Computed values

Ge5C3 (R3m), lattice fixed to that of Si5C3
functional: DFT-r2SCAN
remark: without LO-TO splitting
highest Γ-point phonon frequency: 1003 cm⁻¹

Ba3P2 (P-3m1)
functional: BEEF-vdW
remark: without LO-TO splitting
highest Γ-point phonon frequency: 189 cm⁻¹

YLuZr (P3m1)
functional: DFT-r2SCAN
remark: without LO-TO splitting
highest Γ-point phonon frequency: 141 cm⁻¹

TiTaCd2 (P4/mmm)
functional: MACE-MPA-0 (machine-learned potential)
remark: without LO-TO splitting
highest Γ-point phonon frequency: 197 cm⁻¹

SrMgZnGa2 (I-4m2)
functional: HISS
remark: without LO-TO splitting
highest Γ-point phonon frequency: 241 cm⁻¹

BaWF6 (Fm-3m), under uniaxial strain of +2% in the [001] direction
functional: DFT-r2SCAN
remark: without LO-TO splitting
highest Γ-point phonon frequency: 625 cm⁻¹

In4AsPSb2 (I-4), uniaxially strained by +2% along [001], zero transverse strain
functional: MACE-MPA-0+D3(BJ) (machine-learned potential)
remark: without LO-TO splitting
highest Γ-point phonon frequency: 301 cm⁻¹

CaCdCu4O6 (Pmm2), -1.5% biaxial strain in the (100) plane
functional: PET-OMAD-S (machine-learned potential)
remark: without LO-TO splitting
highest Γ-point phonon frequency: 616 cm⁻¹